Simulation summary

Ni<sub>3</sub>Zn<sub>4</sub> [P6<sub>3</sub>/m] | r2SCAN meta-GGA | rigidity modulus: 59.1 GPa | modulus of elasticity in tension: 157 GPa | Poisson's coefficient ν: 0.33 | theoretical density: 8.69 g/cm^3 | bulk modulus of elasticity: 151 GPa | elastic anisotropy (universal index): 0.22
La5YMg4 [P4/mmm] | r2SCAN meta-GGA | rigidity modulus: 19.9 GPa | modulus of elasticity in tension: 49.8 GPa | Poisson's coefficient ν: 0.25 | theoretical density: 4.49 g/cm^3 | bulk modulus of elasticity: 33.5 GPa | elastic anisotropy (universal index): 2.5
NaFeAlH<sub>6</sub> [P312] | r2SCAN meta-GGA | rigidity modulus: 28.2 GPa | modulus of elasticity in tension: 71.5 GPa | Poisson's coefficient ν: 0.27 | theoretical density: 2.32 g/cm^3 | bulk modulus of elasticity: 44.5 GPa | elastic anisotropy (universal index): 3.1
Ca6N3H2Br [P-3m1] | r2SCAN meta-GGA | rigidity modulus: 40.5 GPa | modulus of elasticity in tension: 98.2 GPa | Poisson's coefficient ν: 0.21 | theoretical density: 2.90 g/cm^3 | bulk modulus of elasticity: 54.8 GPa | elastic anisotropy (universal index): 0.41
GdCoB<sub>4</sub> [Pbam] | r2SCAN meta-GGA | rigidity modulus: 175 GPa | modulus of elasticity in tension: 405 GPa | Poisson's coefficient ν: 0.16 | theoretical density: 7.42 g/cm^3 | bulk modulus of elasticity: 195 GPa | elastic anisotropy (universal index): 0.21
HoPdIn [P-62m] | r2SCAN meta-GGA | rigidity modulus: 31.4 GPa | modulus of elasticity in tension: 85.2 GPa | Poisson's coefficient ν: 0.36 | theoretical density: 10 g/cm^3 | bulk modulus of elasticity: 97.5 GPa | elastic anisotropy (universal index): 0.63
MoMnIrSi [F-43m] | r2SCAN meta-GGA | rigidity modulus: 115 GPa | modulus of elasticity in tension: 297 GPa | Poisson's coefficient ν: 0.29 | theoretical density: 11.5 g/cm^3 | bulk modulus of elasticity: 238 GPa | elastic anisotropy (universal index): 0.07
Zn3(BO3)2 [C2/c] | r2SCAN meta-GGA | rigidity modulus: 31.3 GPa | modulus of elasticity in tension: 84.8 GPa | Poisson's coefficient ν: 0.36 | theoretical density: 4.25 g/cm^3 | bulk modulus of elasticity: 76.9 GPa | elastic anisotropy (universal index): 3.1
Y<sub>6</sub>As<sub>2</sub>PSe<sub>3</sub> [C2/m] | r2SCAN meta-GGA | rigidity modulus: 53.8 GPa | modulus of elasticity in tension: 132 GPa | Poisson's coefficient ν: 0.23 | theoretical density: 5.46 g/cm^3 | bulk modulus of elasticity: 81.9 GPa | elastic anisotropy (universal index): 0.71
La3Ga3Al8 [Immm] | r2SCAN meta-GGA | rigidity modulus: 46.8 GPa | modulus of elasticity in tension: 115 GPa | Poisson's coefficient ν: 0.22 | theoretical density: 4.75 g/cm^3 | bulk modulus of elasticity: 69.4 GPa | elastic anisotropy (universal index): 0.30
Ta<sub>2</sub>V<sub>3</sub>Si [P6<sub>3</sub>/mmc] | r2SCAN meta-GGA | rigidity modulus: 76.1 GPa | modulus of elasticity in tension: 203 GPa | Poisson's coefficient ν: 0.34 | theoretical density: 10.3 g/cm^3 | bulk modulus of elasticity: 205 GPa | elastic anisotropy (universal index): 0.30
NaMgBi [P4/nmm] | r2SCAN+rVV10 | rigidity modulus: 16.2 GPa | modulus of elasticity in tension: 40.5 GPa | Poisson's coefficient ν: 0.25 | theoretical density: 4.99 g/cm^3 | bulk modulus of elasticity: 27.4 GPa | elastic anisotropy (universal index): 0.63